Within MACE-MPA-0 (machine-learned potential), a (110)-oriented SiGeC2 surface in P4/mmm (film thickness 6.4 Å) is found to have a γ_surf of 0.6 J m-2.
The (010) face of magnesium cadmium zinc oxide (MgCdZn2O4) in Amm2 (film thickness 7.9 Å) was studied in r²SCAN, where its γ_surf equals 2.6 J m-2.
Within PW91, a (11-20)-oriented CuPt-ordered GaInP2 surface in R3m (film thickness 8.1 Å) (remark: doubtful: it includes the strain energy of another functional's geometry) is found to have a γ_surf of 0.6 J m-2.
The (11-20) face of titanium tungsten tantalum carbide (TiWTaC3) in P3m1 (film thickness 4.6 Å) was studied in MACE-MPA-0 (machine-learned potential), where its γ_surf equals 2.9 J m-2.
The (11-20) surface of MoSiC2 in P3m1 (6.2 Å film) was studied in r²SCAN, where its γ_surf equals 2.0 J m-2.
The (001) surface of TaSi2 in I4/mmm (16.3 Å film) was studied in GGA-PBE (remark: doubtful: it includes the strain energy of another functional's geometry), where its γ_surf equals 1.9 J m-2.
The (001) surface of B19 MoIr in Pmma (14.4 Å film) was studied in vdW-DF-cx (remark: doubtful: it includes the strain energy of another functional's geometry), where its γ_surf equals 3.2 J m-2.
Within GGA-PBE, the (001) surface of Ag in Fm-3m (4.1 Å film) (remark: doubtful: it includes the strain energy of another functional's geometry) is found to have a γ_surf of 0.8 J m-2. In experiments on Ag (Fm-3m), the mean surface energy is 1.12 J/m² (polycrystal).
The (10-10) face of aluminum nitride (AlN) (film thickness 5.4 Å) was studied in MEAM (force field), where its γ_surf equals 1.6 J m-2.
The (110) face of tantalum niobium carbide (Ta2NbC3) in I4/mmm (film thickness 9.0 Å) was studied in PET-OMat-S (machine-learned potential), where its γ_surf equals 1.2 J m-2.
a (11-20)-oriented CuPt-ordered GaInAs2 surface (film thickness 4.2 Å) was studied in GGA-PBE (remark: doubtful: it includes the strain energy of another functional's geometry), where its γ_surf equals 0.4 J m-2.
Within GGA-PBE, a (110)-oriented Pb5SeTe4 surface in I4/mmm (film thickness 12.8 Å) (remark: doubtful: it includes the strain energy of another functional's geometry) is found to have a γ_surf of 0.1 J m-2.
Within GGA-PBEsol, a (11-20)-oriented intermetallic MnCo surface in P-6m2 (film thickness 3.7 Å) (remark: doubtful) is found to have a γ_surf of 3.7 J m-2.
Within GGA-PBEsol, the (100) face of strontium zirconium titanium oxide (Sr2ZrTiO6) in I4/m (film thickness 11.2 Å) is found to have a γ_surf of 1.1 J m-2.
The (001) face of palladium selenide (PdSe2) in Pa-3 (film thickness 6.2 Å) was studied in GGA-PBEsol, where its γ_surf equals 0.3 J m-2.
Within MACE-MPA-0 (machine-learned potential), a (001)-oriented B1 ScSb surface (film thickness 8.8 Å) is found to have a γ_surf of 0.6 J m-2.
a (110)-oriented TaTiGe2Si2 surface in F222 (film thickness 6.3 Å) was studied in PET-OMat-S (machine-learned potential), where its γ_surf equals 1.6 J m-2.
The (010) surface of monoclinic NaOH in P21/m (15.2 Å film) was studied in GGA-PBEsol, where its γ_surf equals 0.4 J m-2.
a (010)-oriented AlGa3N2P2 surface in Cm (film thickness 3.5 Å) was studied in r²SCAN, where its γ_surf equals 0.7 J m-2.
Within r2SCAN+rVV10, the (10-10) surface of SiC in P63/mmc (7.4 Å film) (remark: doubtful: it includes the strain energy of another functional's geometry) is found to have a γ_surf of 3.6 J m-2. As measured, SiC (phase not stated) has a mean surface energy of 2.8 J/m² (ceramic).
Within MACE-MPA-0 (machine-learned potential), the (111) surface of vacancy-ordered double perovskite Cs2WCl6 in Fm-3m (18.3 Å film) is found to have a γ_surf of 0.1 J m-2.
Within r²SCAN, a (010)-oriented MoW2GeSi5 surface in Cm (film thickness 6.8 Å) is found to have a γ_surf of 2.3 J m-2.
The (010) face of tantalum oxide (Ta2O5) in Pmmn (film thickness 6.6 Å) was studied in r²SCAN (remark: doubtful: it includes the strain energy of another functional's geometry), where its γ_surf equals 0.9 J m-2.
The (11-20) surface of TaRu in R-3m (4.4 Å film) was studied in MACE-MPA-0 (machine-learned potential), where its γ_surf equals 2.3 J m-2.
Within DFT-LDA, the (110) face of titanium nitride (TiN) (film thickness 10.5 Å) (remark: doubtful: it includes the strain energy of another functional's geometry) is found to have a γ_surf of 3.4 J m-2.
a (11-20)-oriented Li5Cl3Br2 surface in R-3m (film thickness 3.6 Å) was studied in GGA-PBE (remark: doubtful: it includes the strain energy of another functional's geometry), where its γ_surf equals 0.2 J m-2.
Within SevenNet-l3i5 (machine-learned potential), a (110)-oriented LaSO surface in Cmce (film thickness 13.4 Å) is found to have a γ_surf of 0.8 J m-2.
Within GGA-PBE, the (11-20) face of titanium tantalum silicide (TiTaSi2) in R-3m (film thickness 5.4 Å) is found to have a γ_surf of 1.9 J m-2.
The (110) face of cerium sulfide (CeS) in Fm-3m (film thickness 7.9 Å) was studied in r2SCAN+D4 (remark: doubtful: it includes the strain energy of another functional's geometry), where its γ_surf equals 1.5 J m-2.
Within r2SCAN+SOC, the (11-20) face of indium gallium telluride (InGaTe2) in R-3m (film thickness 8.5 Å) (remark: doubtful: it includes the strain energy of another functional's geometry) is found to have a γ_surf of 0.2 J m-2.
Within rSCAN, a (11-20)-oriented AlB2P2Sb surface in P3m1 (film thickness 5.4 Å) (remark: doubtful: it includes the strain energy of another functional's geometry) is found to have a γ_surf of 1.0 J m-2.
Within GGA-PBEsol, the (010) surface of TaIrSi in Pnma (5.7 Å film) is found to have a γ_surf of 3.1 J m-2.